Simulation summary

## Ba3TaNbO8 in R3m
LDA results
electron effective mass: 0.43 mₑ

## InGaTe2 in Pm, neutral V_Ga center (site 3 of 3), 24-atom cell
GGA-PBEsol results
mean outward NN displacement Δr around the defect: -0.016 Å
maximum atomic displacement in the host lattice: 0.167 Å

## B27 TiSi, Ta_Ti center, 6.25% Ta
LDA results
remark: doubtful: the average over energy may be far from the value at the Fermi level itself, and can even change the other way
average DOS within approximately ±0.4 eV of the Fermi level: 0.425 states/eV per atom

## Co2PtAl in I4/mmm
PET-OMat-S (machine-learned potential) results
minimum optical phonon frequency ω_min at the Γ point (imaginary modes negative): 141.8 cm^-1

## tolbachite (CuCl2), freestanding sheet, 4 layers
SevenNet-0+D3(BJ) (machine-learned potential) results
cleavage energy E_cl: 0.21 J m-2

## Nb6PtAu in Pm-3
r2SCAN+rVV10 results
cell volume per atom: 17.6 Å^3/atom

## HfGeO4(100) surface in I-4m2, 7.7 Å film
HSE06@PBE results
EA: 3.72 eV

## Ni3Sn4(001) surface in C2/m, 15.0 Å film
GGA-PBEsol results
average DOS within approximately ±0.2 eV of the Fermi level: 0.556 states/eV per atom

## Sb, (10-11) film, about 11 Å thick, with Bi for the outermost Sb
GGA-PBE results
mean nearest-neighbour (NN) spacing: 3.005 Å
thickness t measured between outermost atomic centres: 9.081 Å

## SnSb2Te4 in R-3m, neutral Sn_i center, 28-atom cell
rev-vdW-DF2 results
calculated HOMO-LUMO gap: 0.000 eV

## GaAlAsBi in R3m, (11-20) surface, 8.4 Å film
PBE+D4 results
EA: 3.86 eV

## InGaO3 in P6_3/mmc, neutral V_In center, 30-atom cell
GGA-PBE results
total spin moment per cell: 3 Bohr magnetons
maximum spin magnetic moment on a single atom: 0.298 Bohr magnetons

## SrCaZn4P4(010) surface in C2/m, 4.0 Å film
r2SCAN+D3(BJ)-ATM results
calculated band-gap energy: 1.93 eV

## Suzuki phase Na6MnCl8
r2SCAN+rVV10 results
net magnetic moment μ: 0.33 Bohr magnetons per atom

## NaAu2 in I41/amd, neutral Au vacancy, under -0.5% of biaxial strain in the (001) plane, 24-atom cell
GGA-PBE results
average DOS within approximately ±0.4 eV of the Fermi level: 0.272 states/eV per atom

## HfZrCl8 in P2
r2SCAN+D3(BJ) results
remark: doubtful
electron effective mass: 6.09 mₑ

## AgReO4(001) surface in I4_1/a, 5.8 Å film
GGA-PBE results
surface energy γ: 0.13 J m-2

## Ga6P3Sb2As in P1, neutral As-on-Sb antisite, 48-atom cell, from the pure elements
PBE+D3(BJ) results
remark: doubtful: it includes the strain energy of another functional's geometry
formation enthalpy: -0.62 eV

## AgAuHg2Te2I2 in Pmc2_1
PET-OMAD-S (machine-learned potential) results
Hill-averaged shear modulus G_H: 8.49 GPa
Young's modulus (Voigt–Reuss–Hill average): 22.77 GPa
Γ-point frequency of the computational cell's topmost phonon branch: 187.3 cm^-1

## CaBe2CS in P3m1, under +1.2% of biaxial strain in the (0001) plane (on the ordered crystal's own axes)
GGA-PBE results
cell length a: 3.473 Å
unit-cell parameter c: 6.327 Å

## Sn4Ge3 in C2/m
GGA-PBE results
average DOS within approximately ±0.2 eV of the Fermi level: 0.474 states/eV per atom

## Pb4CdSTe4 in Cm
HSE06@PBE results
calculated width of the largest electronic gap close to E_F: 0.881 eV
calculated HOMO-LUMO gap: 0.881 eV

## ScNi6C2S2 in Pm
PET-OMat-S (machine-learned potential) results
Hill-averaged shear modulus G_H: 35.70 GPa
Young's modulus (Voigt–Reuss–Hill average): 92.95 GPa
Γ-point frequency of the computational cell's topmost phonon branch: 755.0 cm^-1

## RuRh2Co2 in I4/mmm
GGA-PBEsol results
cell length a: 2.636 Å
unit-cell parameter c: 17.79 Å
theoretical density: 11.41 g/cc
mean nearest-neighbour (NN) spacing: 2.530 Å
separation of the closest pair of atoms: 2.407 Å

## Cd2HgSeTe2 in P3m1
r²SCAN results
hole conductivity effective mass (directional harmonic mean): 0.101 mₑ

## FeCo3Ni3Ge in P4mm, Al_Fe center, 1 in 4
GGA-PBEsol results
average DOS within approximately ±0.4 eV of the Fermi level: 1.036 states/eV per atom
spin polarization near the Fermi level: -32.83 %
total spin moment per cell: 26.33 Bohr magnetons
maximum spin magnetic moment on a single atom: 2.516 Bohr magnetons

## rock salt HfC
r2SCAN+SOC results
average DOS within approximately ±0.2 eV of the Fermi level: 0.123 states/eV per atom

## PbSi2Ge3 in I-4m2
PET-OMAD-S (machine-learned potential) results
heat of formation: 0.16 eV atom⁻¹

## In5Sb4Bi(11-20) surface in R3m, 4.6 Å film
PBE+D3 results
EA: 3.44 eV

## δ′-Ti2N in I41/amd, (001) surface, 8.9 Å film
GGA-PBE results
surface energy γ: 1.90 J m-2

## Na3Ag2Cl5 in Immm
r²SCAN results
bulk modulus K: 35 GPa

## BiSbSe3, sheet
LAK results
electron effective mass: 0.15 mₑ